Simulation summary

HfIr intermetallic (F$\bar{4}$3m, no. 216) by DFT-PBE -> cell volume per atom 26.4 Å³/atom
CoFe5O8 (P2/c) by r2SCAN+U -> theoretical density 5.19 g/cc, energy above the convex hull of competing phases -5 meV/atom